Calculated properties

Rb2PbMgCl6 [No. 225] was studied in r²SCAN+rVV10, where its mean atoms-in-molecules (AIM) basin volume for Rb equals 31.2 Å³, its mean atoms-in-molecules (AIM) basin volume for Pb equals 22.3 Å³, its mean atoms-in-molecules (AIM) basin volume for Mg equals 5.4 Å³ and its mean atoms-in-molecules (AIM) basin volume for Cl equals 34.1 Å³.
AgAl7 [No. 2] was studied in r2SCAN, where its mean atoms-in-molecules (AIM) basin volume for Ag equals 21.6 Å³ and its mean atoms-in-molecules (AIM) basin volume for Al equals 15.4 Å³.
Within r2SCAN, Y3Sc [No. 59] is found to have a mean atoms-in-molecules (AIM) basin volume for Y of 30.2 Å³ and a mean atoms-in-molecules (AIM) basin volume for Sc of 35.3 Å³.
Within r2SCAN, MnPd4PtAs [No. 123] is found to have a mean atoms-in-molecules (AIM) basin volume for Mn of 10.7 Å³, a mean atoms-in-molecules (AIM) basin volume for Pd of 16.4 Å³, a mean atoms-in-molecules (AIM) basin volume for Pt of 18.8 Å³ and a mean atoms-in-molecules (AIM) basin volume for As of 14.1 Å³.